At the r²SCAN + T-matrix and Boltzmann transport level, interstitial As (Asᵢ) in ZnInGaO₄ (space group R3m) (ordered model, charge +3, no free-carrier scattering, 1e20 defects/cm³) (remark: this method missed its lab check on dopants that give free carriers; the defect's scattering is probably a little low; the real, disordered material conducts heat much less well; rough, as an atom is too loosely held to be harmonic) shows a mode-averaged phonon-defect scattering rate at ν = 0.5 THz of 150 ns⁻¹, a mode-averaged phonon-defect scattering rate at ν = 1 THz of 6.2 ns⁻¹, a mode-averaged phonon-defect scattering rate at ν = 1.5 THz of 55 ns⁻¹, a mode-averaged phonon-defect scattering rate at ν = 2 THz of 130 ns⁻¹, a mode-averaged phonon-defect scattering rate at ν = 3 THz of 120 ns⁻¹ and a mode-averaged phonon-defect scattering rate at ν = 4 THz of 150 ns⁻¹.